Bi3O5 in C2/m, No. 12
functional: DFT (r2SCAN)
calculated electronic band gap: 0.00 eV

ordered Mg0.5Hg0.5Te in Pmn2_1, No. 31
functional: r2SCAN+rVV10
calculated electronic band gap: 0.98 eV

Ba2YScO5 in Cmc21
functional: DFT (r2SCAN)
calculated electronic band gap: 3.70 eV

SrPt2As2 in P4/nmm
functional: DFT (r2SCAN)
calculated electronic band gap: 0.00 eV
experiment: band gap 0 eV (CaBe2Ge2 type, a metal, no gap)